When NaLiMn2Cl6 (space group R3) is calculated with SCAN (remark: doubtful: it includes the strain energy of another functional's geometry), the energy of mixing from NaMnCl3 and LiMnCl3 in the R-3 structure is 4.267 meV/atom.